Simulation summary

calcium copper germanide CaCu$_2$Ge in P6$_3$/mmc, (10-10) face, 7.1 Å thick film by HSE06 → calculated bandgap energy 0.0 eV
intermetallic Pt$_3$Ni$_7$(110) surface in Pmm2, 8.4 Å thick film by N12 → calculated bandgap energy 0.0 eV
intermetallic Ir$_2$CoAl$_4$(0001) surface in R-3m, 13.3 Å thick film by BEEF-vdW → calculated bandgap energy 0.0 eV
In2Sb4Te9 in Cm by HLE17 → calculated bandgap energy 0.4 eV
barium strontium sulfide BaSr$_3$S$_4$ in P6$_3$/mmc by DSH → calculated bandgap energy 3.5 eV
palladium nickel silicide PdNi$_2$Si$_2$ in P4/mbm by r2SCAN → calculated bandgap energy 0.0 eV
K$_2$NaTiOF$_5$(100) surface in I4mm, 5.9 Å thick film by HSE06 → calculated bandgap energy 6.4 eV
Rb2PdCl3I in Amm2 by r2SCAN → calculated bandgap energy 1.3 eV
Zr2N2O in I4/mmm, (101) surface, 11.3 Å film by HISS → calculated bandgap energy 3.7 eV
strontium silver germanide SrAg$_4$Ge$_2$ in Cmmm, (100) face, 6.6 Å thick film by r2SCAN → calculated bandgap energy 0.0 eV
intermetallic La$_2$Ir$_2$ZnPd in C2/m by HSE12s → calculated bandgap energy 0.0 eV
Au5Ag4Zn4 in I4/m by r2SCAN → calculated bandgap energy 0.0 eV
InSbTe$_3$ in Pnma, sheet, 2-layer by HSE06+D3(BJ) → calculated bandgap energy 1.0 eV
SnGe$_7$C$_2$(100) surface in I-4m2, 5.6 Å thick film by HSE06 → calculated bandgap energy 0.0 eV
intermetallic BaAg$_5$Ga$_2$(010) surface in Immm, 3.8 Å thick film by HSE06 → calculated bandgap energy 0.0 eV
intermetallic TiPt$_2$ in Immm by LDA → calculated bandgap energy 0.0 eV
BaCuCrTe3 in P21/m, (010) surface, 4.2 Å film by HSE06 → calculated bandgap energy 0.4 eV
intermetallic LaIrAl$_3$(100) surface in I4mm, 6.4 Å thick film by HSE06 → calculated bandgap energy 0.0 eV
intermetallic Zr$_2$Ni$_4$ZnAl(11-20) surface in P-3m1, 10.1 Å thick film by HSE06 → calculated bandgap energy 0.0 eV
intermetallic Mn$_2$Fe$_3$Co$_2$(110) surface in C2/m, 3.8 Å thick film by PBEsol+DMFT → calculated bandgap energy 0.0 eV
intermetallic Zr$_4$RuRh$_3$ in Amm2 by HSE06 → calculated bandgap energy 0.0 eV
TiMo2Al in F-43m, (110) surface, 4.4 Å film by r2SCAN → calculated bandgap energy 0.0 eV
intermetallic RhPt$_4$Al$_5$(110) surface in P4/m, 4.8 Å thick film by PBEsol → calculated bandgap energy 0.0 eV
intermetallic Y$_5$Cu$_4$Al in P4/mmm by HSE06 → calculated bandgap energy 0.0 eV